DFT results

Calculations on the dissociation step *Mo(PF₂)₂(PF₃)₂ → *Mo(PF₂)₂(PF₃) + *PF₃ on the (110) facet of Mo with harmonic transition-state theory on optB88-vdW//rev-vdW-DF2 (remark: the same calculation in rev-vdW-DF2 missed its lab check on barriers; a ligand is bound by another atom than usual; only an estimate, as no saddle converged) yield a log10 of the reverse rate constant in s⁻¹ at 300 °C, per site at unit coverages of 3.6.
With harmonic transition-state theory on optB88-vdW//rev-vdW-DF2, we obtain for the reaction Ru(dmbd)(CO)3* + O* → Ru(CO)3* + CH3C(CH2)C(CH2)(CH3)O* on Ru(0001) (dmbd: 2,3-dimethylbutadiene) (remark: the same calculation in rev-vdW-DF2 missed its lab check on barriers; only an estimate, as no saddle converged) a log10 of the reverse rate constant in s⁻¹ at 300 °C, per site at unit coverages of 1.0.
Calculations on the reaction SiBr2* → SiBr* + Br* on Si-terminated tetragonal MoSi2(112) with harmonic transition-state theory on RPBE//rev-vdW-DF2 (remark: the surface itself rearranges) yield a log10 of the reverse rate constant in s⁻¹ at 300 °C, per site at unit coverages of 6.7.
With harmonic transition-state theory on RPBE//rev-vdW-DF2, we obtain for the reaction Rh(acac)(cod)* → Rh(cod)* + acac* on Rh(111) (acac: acetylacetonate, cod: 1,5-cyclooctadiene) a log10 of the reverse rate constant in s⁻¹ at 300 °C, per site at unit coverages of 8.4 and a log10 of the fraction of gas-phase collisions with the surface that lead to reaction at 300 °C of -11.4.
Calculations on the reaction Si3H8* → SiH3SiH2* + SiH3* on Ni/Si-terminated NiSi(010) (axes b < a < c) with harmonic transition-state theory on rev-vdW-DF2 (remark: this method missed its lab check on barriers; an adsorbate has partly split; a pose with a barely broken bond is lower) yield a log10 of the reverse rate constant in s⁻¹ at 300 °C, per site at unit coverages of 1.0.
With harmonic transition-state theory on rev-vdW-DF2, we obtain for F* + SiH₄* → HF* + SiH₃* on Si-terminated C54-structured TiSi₂(111) (remark: this method missed its lab check on barriers; the barrier may be far too high, as the path may not begin at the reactant's lowest pose) a log10 of the reverse rate constant in s⁻¹ at 300 °C, per site at unit coverages of 6.5.
Calculations on the reaction Al(iPr-amd)(CH3)2* → Al(iPr-amd)(CH3)* + CH3* on Al-terminated θ-CuAl2(001) (iPr-amd: N,N'-diisopropylacetamidinate) with harmonic transition-state theory on RPBE//rev-vdW-DF2 (remark: the barrier may be too low, as DFT didn't follow the whole path) yield a log10 of the reverse rate constant in s⁻¹ at 300 °C, per site at unit coverages of 7.8 and a log10 of the fraction of gas-phase collisions with the surface that lead to reaction at 300 °C of -20.7.
Calculations on adsorbed Ta(C₂H₅)Cl₄ + adsorbed H → adsorbed TaCl₄ + adsorbed C₂H₆ on Al-terminated Al₃Ta(110) with harmonic transition-state theory on rev-vdW-DF2 (remark: this method missed its lab check on barriers; the program warned about an electronic state) yield a log10 of the reverse rate constant in s⁻¹ at 300 °C, per site at unit coverages of -3.7.
With harmonic transition-state theory on RPBE//rev-vdW-DF2, we obtain for the reaction Mo(HBr)(NH)* → Mo(NH)* + HBr* on Mo/N-terminated β-Mo2N(001) (remark: the program warned about an electronic state) a log10 of the reverse rate constant in s⁻¹ at 300 °C, per site at unit coverages of 9.9.
Calculations on the reaction Al(iPr-amd)Cl* → AlCl* + iPr-amd* on Al/Co-terminated CoAl(110) (iPr-amd: N,N'-diisopropylacetamidinate) with harmonic transition-state theory on optB88-vdW//rev-vdW-DF2 (remark: the same calculation in rev-vdW-DF2 missed its lab check on barriers) yield a log10 of the reverse rate constant in s⁻¹ at 300 °C, per site at unit coverages of 9.9.
Calculations on the dissociation of adsorbed Ta(CO) into adsorbed Ta and adsorbed CO on the Si-terminated TaSi₂(101̄2) surface with harmonic transition-state theory on r2SCAN+rVV10//rev-vdW-DF2 (remark: the same calculation in rev-vdW-DF2 missed its lab check on barriers) yield a log10 of the reverse rate constant in s⁻¹ at 300 °C, per site at unit coverages of 9.2.
Calculations on the dissociation step *SiF₃CH₃ → *CH₃ + *SiF₃ on the (110) facet of W with harmonic transition-state theory on RPBE//rev-vdW-DF2 (remark: DFT didn't follow the whole path) yield a log10 of the reverse rate constant in s⁻¹ at 300 °C, per site at unit coverages of -2.0 and a log10 of the fraction of gas-phase collisions with the surface that lead to reaction at 300 °C of -15.5.